{"compound": "reaction Al(CH3CH(CH2)CH3)(hfac)* → Al(CH3CH(CH2)CH3)* + hfac* on Al/Cu-terminated η2-CuAl(001) (axes b < c < a)", "system": "hfac: hexafluoroacetylacetonate", "method": "harmonic transition-state theory on RPBE//rev-vdW-DF2", "remark": "a lower path, on which other bonds change too, may exist; further bonds break past the saddle", "log10(k_1/s⁻¹), forward step, T = 200 °C": -3.1, "log10(k_1/s⁻¹), forward step, T = 300 °C": -0.1, "log10(k_1/s⁻¹), forward step, T = 400 °C": 2.0, "base-10 logarithm of the per-site reverse rate constant in s⁻¹ at 300 °C and unit coverages": 6.0}
{"compound": "CH3CH2I* decomposition to CH2CH2I* and H* on the (110) face of molybdenum carrying 2.3 acetylacetonate groups per square nanometer", "system": "1.75 nm² cell, acac: acetylacetonate", "method": "harmonic transition-state theory on rev-vdW-DF2", "remark": "this method missed its lab check on clean surfaces' barriers; the layer has a lower arrangement that the search missed; the path may rise further; only an estimate, as no saddle converged; may be too fast, as any rise to the separated fragments isn't counted; a reactant or product has no intact minimum; further bonds break past the saddle", "log10(k_1/s⁻¹), forward step, T = 200 °C": 9.3, "log10(k_1/s⁻¹), forward step, T = 300 °C": 9.7, "log10(k_1/s⁻¹), forward step, T = 400 °C": 9.9}
{"compound": "O2_ads → 2 O_ads on Ru(0001) (CO precoverage = 5.9 nm⁻²)", "system": "periodic surface cell of 1.02 square nanometres", "method": "harmonic transition-state theory on RPBE//rev-vdW-DF2", "remark": "an adsorbed state may be short-lived; no saddle, as the path falls straight to the products", "log10(k_1/s⁻¹), forward step, T = 200 °C": 11.8, "log10(k_1/s⁻¹), forward step, T = 300 °C": 11.9, "log10(k_1/s⁻¹), forward step, T = 400 °C": 12.0}
{"compound": "conversion of adsorbed CNC(CH3)NC and adsorbed oxygen into adsorbed CNC(CH2)NC and adsorbed OH on Ni(111)", "method": "harmonic transition-state theory on RPBE//rev-vdW-DF2", "log10(k_f/s⁻¹) at 200 °C, per site at unit coverages": -4.2, "log10(k_f/s⁻¹) at 300 °C, per site at unit coverages": -1.4, "log10(k_f/s⁻¹) at 400 °C, per site at unit coverages": 0.7, "base-10 logarithm of the per-site reverse rate constant in s⁻¹ at 300 °C and unit coverages": 6.5}
{"compound": "the reaction Al(N(CH3)2)(Cp)* → Al(N(CH3)2)* + (Cp)* on Al/Ru-terminated RuAl(110)", "method": "harmonic transition-state theory on rev-vdW-DF2", "remark": "this method missed its lab check on barriers; an adsorbate's ring lies on the surface, and has nearly left its metal", "log10(k_1/s⁻¹), forward step, T = 200 °C": 10.8, "log10(k_1/s⁻¹), forward step, T = 300 °C": 11.6, "log10(k_1/s⁻¹), forward step, T = 400 °C": 12.1}
{"compound": "reaction Ir(EtCp)(chd)* → Ir(EtCp)* + chd* on Ir(211) precovered with 5.5 H per nm²", "system": "1.82 nm² cell, chd: 1,3-cyclohexadiene", "method": "harmonic transition-state theory on r2SCAN+rVV10//rev-vdW-DF2", "remark": "the same calculation in rev-vdW-DF2 missed its lab check on clean surfaces' barriers; an adsorbate's ring lies on the surface, and has nearly left its metal; DFT didn't follow the whole path; the saddle is mainly another motion than the bond's breaking; may be too fast, as any rise to the separated fragments isn't counted", "log10(k_1/s⁻¹), forward step, T = 200 °C": -2.1, "log10(k_1/s⁻¹), forward step, T = 300 °C": 0.7, "log10(k_1/s⁻¹), forward step, T = 400 °C": 2.6}
{"compound": "SiCl2* dissociation to SiCl* + Cl* on the Ni/Si termination of NiSi(111), Cl-precovered at 3.5 nm⁻²", "system": "periodic surface cell of 1.16 square nanometres", "method": "harmonic transition-state theory on RPBE//rev-vdW-DF2", "remark": "the saddle has no imaginary mode on a rigid slab; the surface itself rearranges", "log10(k_1/s⁻¹), forward step, T = 200 °C": 9.0, "log10(k_1/s⁻¹), forward step, T = 300 °C": 9.6, "log10(k_1/s⁻¹), forward step, T = 400 °C": 10.0, "base-10 logarithm of the per-site reverse rate constant in s⁻¹ at 300 °C and unit coverages": 4.4}
{"compound": "reaction CH3Br* → CH3* + Br* on Si-terminated ZrSi2(021) (axes c < a < b)", "method": "harmonic transition-state theory on optB88-vdW//rev-vdW-DF2", "remark": "the same calculation in rev-vdW-DF2 missed its lab check on barriers", "log10(k_1/s⁻¹), forward step, T = 200 °C": 6.1, "log10(k_1/s⁻¹), forward step, T = 300 °C": 7.3, "log10(k_1/s⁻¹), forward step, T = 400 °C": 8.1, "base-10 logarithm of the per-site reverse rate constant in s⁻¹ at 300 °C and unit coverages": -12.2, "log10 of the reactive sticking coefficient at 300 °C": -3.0}
{"compound": "the reaction AlH3(N(CH3)3)* → AlH3* + N(CH3)3* on Al-terminated Al3Ti(110) precovered with 17.1 Al per nm²", "system": "1.4 nm² cell", "method": "harmonic transition-state theory on optB88-vdW//rev-vdW-DF2", "remark": "the same calculation in rev-vdW-DF2 missed its lab check on clean surfaces' barriers; may be too fast, as any rise to the separated fragments isn't counted", "log10(k_1/s⁻¹), forward step, T = 200 °C": 6.0, "log10(k_1/s⁻¹), forward step, T = 300 °C": 7.3, "log10(k_1/s⁻¹), forward step, T = 400 °C": 8.2, "log10 of the reactive sticking coefficient at 300 °C": -3.2}
{"compound": "the reaction CH3C(CH)NH2* → CH2C(CH)NH2* + H* on Al/Cu-terminated θ-CuAl2(101)", "method": "harmonic transition-state theory on optB88-vdW//rev-vdW-DF2", "remark": "the same calculation in rev-vdW-DF2 missed its lab check on barriers", "log10(k_1/s⁻¹), forward step, T = 200 °C": 1.8, "log10(k_1/s⁻¹), forward step, T = 300 °C": 3.6, "log10(k_1/s⁻¹), forward step, T = 400 °C": 4.9}
{"compound": "SiH2OC(CH3)(CHC(CH3)(O))(a) → SiHOC(CH3)(CHC(CH3)(O))(a) + H(a) on rhodium(100)", "method": "harmonic transition-state theory on optB88-vdW//rev-vdW-DF2", "remark": "the same calculation in rev-vdW-DF2 missed its lab check on barriers", "log10(k_1/s⁻¹), forward step, T = 200 °C": 10.1, "log10(k_1/s⁻¹), forward step, T = 300 °C": 10.7, "log10(k_1/s⁻¹), forward step, T = 400 °C": 11.1, "base-10 logarithm of the per-site reverse rate constant in s⁻¹ at 300 °C and unit coverages": 2.6}
{"compound": "Al(N(CH3)2)2Cl* → Al(N(CH3)2)Cl* + N(CH3)2* on the Al-terminated NiAl(100) surface", "method": "harmonic transition-state theory on r2SCAN+rVV10//rev-vdW-DF2", "remark": "the same calculation in rev-vdW-DF2 missed its lab check on barriers", "log10(k_1/s⁻¹), forward step, T = 200 °C": 4.0, "log10(k_1/s⁻¹), forward step, T = 300 °C": 5.7, "log10(k_1/s⁻¹), forward step, T = 400 °C": 6.9, "base-10 logarithm of the per-site reverse rate constant in s⁻¹ at 300 °C and unit coverages": 5.3, "log10 of the reactive sticking coefficient at 300 °C": 0.0}